Computed values

Calculations on monoclinic Y4BSeS2 (P2/m) with HISS (remark: doubtful: it includes the strain energy of another functional's geometry) yield an energy relative to the Cmmm ordering of 46.64 meV per atom.
With GGA-PBEsol, we obtain for orthorhombic Lu2S2Te (Immm) a static dielectric constant ε_0 of 15.8.